First-principles data

At the r2SCAN level, TiNbPd2 in P4/mmm, #123 shows a per-atom electron population of the occupied Ti(3d) states of 2.8, a titanium 3d band centre (filled states only, Fermi level at zero) of -1.59 eV, a per-atom electron population of the occupied Nb(4d) states of 4.3, a niobium 4d band centre (filled states only, Fermi level at zero) of -2.14 eV, a per-atom electron population of the occupied Pd(4d) states of 9.2 and a palladium 4d band centre (filled states only, Fermi level at zero) of -3.79 eV.

According to r2SCAN, HfMoSb4 in Cm, #8 has a per-atom electron population of the occupied Hf(5d) states of 3.2, a hafnium 5d band centre (filled states only, Fermi level at zero) of -2.49 eV, a per-atom electron population of the occupied Mo(4d) states of 5.5, a molybdenum 4d band centre (filled states only, Fermi level at zero) of -2.49 eV, a per-atom electron population of the occupied Sb(5s) states of 1.6 and an antimony 5s band centre (filled states only, Fermi level at zero) of -9.64 eV.

At the r2SCAN level, MgRh2Zn8 in C2/m, #12 shows a per-atom electron population of the occupied Rh(4d) states of 8.9, a rhodium 4d band centre (filled states only, Fermi level at zero) of -2.44 eV, a per-atom electron population of the occupied Zn(3d) states of 10 and a zinc 3d band centre (filled states only, Fermi level at zero) of -7.60 eV.

According to r2SCAN+rVV10, C7H3N2NaO6 in P3121 has a per-atom electron population of the occupied H(1s) states of 0.6 and a H 1s-band center vs. VBM (occupied states) of -5.63 eV.

At the r2SCAN+rVV10 level, C12H14N6O in Cc, #9 shows a per-atom electron population of the occupied C(2p) states of 2.8, a C 2p-band center vs. VBM (occupied states) of -4.49 eV, a per-atom electron population of the occupied H(1s) states of 0.7, a H 1s-band center vs. VBM (occupied states) of -5.80 eV, a per-atom electron population of the occupied O(2p) states of 4.4 and an O 2p-band center vs. VBM (occupied states) of -3.49 eV.

At the r2SCAN level, double perovskite Ba2CaReO6 in Fm-3m, #225 shows a per-atom electron population of the occupied Ba(5p) states of 5.9, a barium 5p band centre (filled states only, Fermi level at zero) of -13.32 eV, a per-atom electron population of the occupied Re(5d) states of 4.0, a rhenium 5d band centre (filled states only, Fermi level at zero) of -6.40 eV, a per-atom electron population of the occupied O(2p) states of 5.1 and an oxygen 2p band centre (filled states only, Fermi level at zero) of -4.45 eV.

According to r2SCAN+rVV10, RbTlGa2Cl8 in R-3, #148 has a per-atom electron population of the occupied Rb(4p) states of 6.0, a Rb 4p-band center vs. VBM (occupied states) of -8.57 eV, a per-atom electron population of the occupied Tl(6s) states of 2.0, a Tl 6s-band center vs. VBM (occupied states) of -2.32 eV, a per-atom electron population of the occupied Tl(6p) states of 0.6 and a per-atom electron population of the occupied Ga(4s) states of 0.8.

At the r2SCAN+rVV10 level, C30H30N2O16Tm2 in P-1 shows a per-atom electron population of the occupied N(2p) states of 2.9, a N 2p-band center vs. VBM (occupied states) of -3.94 eV, a per-atom electron population of the occupied H(1s) states of 0.6, a H 1s-band center vs. VBM (occupied states) of -5.06 eV, a per-atom electron population of the occupied Tm(5d) states of 1.1 and a Tm 5d-band center vs. VBM (occupied states) of -3.65 eV.

According to r2SCAN+rVV10, GdSiTe3 in R-3, #148 has a per-atom electron population of the occupied Te(5p) states of 4.4 and a Te 5p-band center vs. VBM (occupied states) of -1.71 eV.

At the r2SCAN level, NaCmNb4O12 in I4/mmm, #139 shows a per-atom electron population of the occupied O(2p) states of 4.9 and an O 2p-band center vs. VBM (occupied states) of -2.64 eV.

According to r2SCAN, Pd9PtAl2 in P4/mmm, #123 has a per-atom electron population of the occupied Pd(4d) states of 9.3, a palladium 4d band centre (filled states only, Fermi level at zero) of -2.80 eV, a per-atom electron population of the occupied Pt(5d) states of 9.0, a platinum 5d band centre (filled states only, Fermi level at zero) of -2.74 eV, a per-atom electron population of the occupied Al(3p) states of 1.9 and an aluminum 3p band centre (filled states only, Fermi level at zero) of -3.96 eV.

At the r2SCAN level, HfTi2NiPd3As4 in Pm shows a per-atom electron population of the occupied Hf(5d) states of 3.1, a hafnium 5d band centre (filled states only, Fermi level at zero) of -3.28 eV, a per-atom electron population of the occupied Ti(3d) states of 2.9, a titanium 3d band centre (filled states only, Fermi level at zero) of -2.23 eV, a per-atom electron population of the occupied Ni(3d) states of 8.9 and a nickel 3d band centre (filled states only, Fermi level at zero) of -2.10 eV.

At the r2SCAN+rVV10 level, GeSb2Te4 in Pbam, #55 shows a per-atom electron population of the occupied Ge(4s) states of 1.9, a Ge 4s-band center vs. VBM (occupied states) of -7.03 eV, a per-atom electron population of the occupied Ge(4p) states of 2.2, a per-atom electron population of the occupied Sb(5s) states of 1.9, a Sb 5s-band center vs. VBM (occupied states) of -9.40 eV and a per-atom electron population of the occupied Sb(5p) states of 2.8.

According to r2SCAN, Sc3PtIn3Ge2 in P-62m, #189 has a per-atom electron population of the occupied Sc(3d) states of 1.9, a scandium 3d band centre (filled states only, Fermi level at zero) of -2.22 eV, a per-atom electron population of the occupied Pt(5d) states of 9.0, a platinum 5d band centre (filled states only, Fermi level at zero) of -4.33 eV, a per-atom electron population of the occupied In(5s) states of 1.0 and an indium 5s band centre (filled states only, Fermi level at zero) of -7.07 eV.

At the r2SCAN level, Cu2CdO4 in I41/a shows a per-atom electron population of the occupied Cu(3d) states of 9.0, a Cu 3d-band center vs. VBM (occupied states) of -3.21 eV, a per-atom electron population of the occupied Cd(4d) states of 9.9, a Cd 4d-band center vs. VBM (occupied states) of -6.45 eV, a per-atom electron population of the occupied O(2p) states of 5.0 and an O 2p-band center vs. VBM (occupied states) of -3.08 eV.

At the r2SCAN level, Cr4SnGeC2 in P-6m2, #187 shows a per-atom electron population of the occupied Cr(3d) states of 5.0, a chromium 3d band centre (filled states only, Fermi level at zero) of -2.70 eV, a per-atom electron population of the occupied Sn(5s) states of 1.4, a tin 5s band centre (filled states only, Fermi level at zero) of -7.84 eV, a per-atom electron population of the occupied Sn(5p) states of 2.8 and a tin 5p band centre (filled states only, Fermi level at zero) of -3.97 eV.